Computed values

Task: estimate the r2SCAN result for TiHfSrBaO6 (space group Cm, no. 8) (+2% uniaxial deformation along [001], cell otherwise fixed).
Answer: calculated band gap 2.8 eV

Task: estimate the SCAN result for HgSiSb2 (space group R3m).
Answer: calculated band gap 0.0 eV